First-principles data

LaKFr$_2$F$_6$ [Fm$\bar{3}$m]
functional: r2SCAN
average Bader charge of Fr: 0.93 e
average Bader charge of K: 0.89 e
average Bader charge of La: 2.29 e
average Bader charge of F: -0.84 e

CeAgLiCl$_6$ [P$\bar{3}$1c]
functional: r2SCAN+rVV10
average Bader charge of Li: 0.91 e
average Bader charge of Ag: 0.71 e
average Bader charge of Ce: 2.20 e
average Bader charge of Cl: -0.64 e

Ga$_2$Pd$_9$Sc [P4/mmm]
functional: r2SCAN
average Bader charge of Sc: 1.66 e
average Bader charge of Pd: -0.34 e
average Bader charge of Ga: 0.68 e

IrCoBaGe$_2$ [I$\bar{4}$m2]
functional: r2SCAN
average Bader charge of Ba: 1.29 e
average Bader charge of Co: -0.01 e
average Bader charge of Ir: -0.96 e
average Bader charge of Ge: -0.16 e

C$_{14}$H$_8$Cl$_4$N$_2$OS [P$\bar{1}$]
functional: r2SCAN+rVV10
average Bader charge of C: 0.23 e
average Bader charge of H: 0.19 e
average Bader charge of O: -1.19 e
average Bader charge of N: -1.32 e
average Bader charge of S: 0.02 e
average Bader charge of Cl: -0.23 e

C$_{12}$H$_7$FeNO$_3$S$_3$ [P2$_1$]
functional: r2SCAN+rVV10
average Bader charge of N: -1.24 e
average Bader charge of H: 0.07 e
average Bader charge of Fe: 0.91 e
average Bader charge of C: 0.24 e
average Bader charge of O: -1.20 e
average Bader charge of S: 0.17 e

Ti$_3$CO$_2$ [Fddd]
functional: r2SCAN
average Bader charge of Ti: 1.69 e
average Bader charge of C: -2.11 e
average Bader charge of O: -1.48 e

Al$_3$MnHf$_2$ [R$\bar{3}$m]
functional: r2SCAN
average Bader charge of Hf: 1.00 e
average Bader charge of Mn: -1.11 e
average Bader charge of Al: -0.30 e

Zn$_4$MgSe$_5$ [P3m1]
functional: r2SCAN
average Bader charge of Mg: 1.65 e
average Bader charge of Zn: 0.84 e
average Bader charge of Se: -1.00 e

C$_{21}$H$_{23}$NO$_5$S [P1]
functional: r2SCAN+rVV10
average Bader charge of C: 0.21 e
average Bader charge of H: 0.07 e
average Bader charge of O: -1.10 e
average Bader charge of N: -0.63 e
average Bader charge of S: 0.12 e

Ni$_2$Mn [Cmcm]
functional: r2SCAN
average Bader charge of Mn: 0.61 e
average Bader charge of Ni: -0.31 e

Fr$_2$Se$_3$ [Cmc2$_1$]
functional: r2SCAN+rVV10
average Bader charge of Fr: 0.78 e
average Bader charge of Se: -0.52 e